Calculated properties

crystal; space group; case; method; remark; result
normal spinel MgAl2O4; -; oxygen-site silicon (SiO); G0W0 from r2SCAN + r2SCAN relaxation energies; "an unsure finite-size correction; the host's gap may be too narrow; not converged with the cell's size; not checked against measurements"; (5+/4+) CTL above the VBM 1.68 eV
HfZrO4; No. 7; tantalum–hydrogen defect pair (Ta_{Hf}–H_{i}), spin magnetic moments of 0 and 1 μB in charge states -2 and -3, respectively; HISS; this method missed its lab check; "(2-/3-) CTL above the VBM 5.82 eV; (2-/3-) CTL below the CBM 0.67 eV"
monoclinic HfO2; -; carbon–vacancy defect pair (CO–VO), 4-fold Hf-coordinated O site (mean distance 2.20 Å) and 3-fold Hf-coordinated O site (mean distance 2.08 Å), total magnetic moment 1 μB for q = +1 and 0 μB for q = 0; HISS; "one charge is never the lowest (negative U); this method missed its lab check"; "(+/0) CTL above the VBM 2.97 eV; (+/0) CTL below the CBM 3.61 eV"
InAl7N8; No. 8; nitrogen-site selenium (SeN), ordered compound, not a random alloy, Wyckoff site 2a, 4 × Al at d_avg = 1.94 Å; HSE06 + a hydrogenic model with r2SCAN's band mass; "the host's gap may be too narrow; this method missed its lab check"; "(+/0) CTL above the VBM 4.49 eV; (+/0) CTL below the CBM 0.05 eV"
γ-InSe; R3m; interstitial Co; r2SCAN+rVV10 with HSE06 band edges; "a lower state may be missing; less sure for a partly filled d or f shell; a charge may not be stable"; "(2+/+) CTL above the VBM 0.02 eV; (2+/+) CTL below the CBM 1.14 eV"
cubic In2O3; -; indium-site cadmium (CdIn), In site in a shell of 6 O, mean radius 2.19 Å, charge states 0 and -1 with net moments of 1 μB and 0 μB respectively; DD-r2SCAN; -; "(0/-) CTL above the VBM 1.25 eV; (0/-) CTL below the CBM 2.27 eV"
adsorbed Ti atom on suspended monolayer MoS2 (2H phase) under 2% biaxial compression; -; -; dielectric-dependent range-separated hybrid r2SCAN; such values missed their lab check; "(2+/+) CTL above the VBM 0.60 eV; (2+/+) CTL below the CBM 2.41 eV; (+2/+1) transition level referenced to vacuum -5.97 eV"
tellurobismuthite (Bi2Te3); -; bismuth-site barium (BaBi); r2SCAN+rVV10 with HSE06 band edges + a hydrogenic model with r2SCAN's band mass; "spin-orbit coupling matters here, and is left out; this method missed its lab check"; "(0/-) CTL above the VBM 0.00 eV; (0/-) CTL below the CBM 0.84 eV"
zinc blende CdS; No. 216; cadmium-site potassium (KCd); r2SCAN with HSE06 band edges + a polaron self-interaction correction; "a charge may not be stable; this method missed its lab check"; "(0/-) CTL above the VBM 0.72 eV; (0/-) CTL below the CBM 1.38 eV"
hafnon (HfSiO4); -; lanthanum–titanium defect pair (LaHf–TiHf), global-minimum configuration found for each charge state; DFT-r2SCAN; not checked against measurements; "(0/-) CTL above the VBM 0.27 eV; dε(0/-1)/dP, referenced to the VBM 1 meV/GPa; pressure dependence of the (0/-1) level depth below EC, d(EC − ET)/dP 24 meV/GPa"
MgZnSe2; No. 115; magnesium-site molybdenum (MoMg), alloy with ordered site occupancies; DFT-HSE06; "less sure for a partly filled d or f shell; the host's gap may be too narrow"; "(2+/+) CTL above the VBM 1.05 eV; (2+/+) CTL below the CBM 1.90 eV; (+/0) CTL above the VBM 1.77 eV; (+/0) CTL below the CBM 1.17 eV; (0/-) CTL above the VBM 2.75 eV; (0/-) CTL below the CBM 0.19 eV"
InGaZnO4; No. 10; aluminum–vacancy defect pair (AlGa–VZn), cation-ordered cell, M = 0 μB at charge 0, M = 1 μB at charge -1, metastable structure in charge state 0; DFT-HSE06; "one charge is never the lowest (negative U); may be a broken-symmetry spin state"; "(0/-) CTL above the VBM 0.82 eV; (0/-) CTL below the CBM 2.20 eV"